Task: estimate the rev-vdW-DF2 result for an ordered monolayer of the carboxylic acid C12H22O2 (R-COOH → RCOO* + ½ H2, R = undec-10-enyl) on uncoated RuAl(110) substrate (3.19 molecules per nm², 2 per cell) (remark: this kind of calculation missed its lab check; r2SCAN+rVV10's magnetism here may be an artefact).
Answer: monolayer thickness (from the uncoated surface's top atom to the molecules', not counting H) 10.6 Å